Simulation summary

ZnCdO₂ (No. 8); DFT (PBE); volume: 14.6 Å³/atom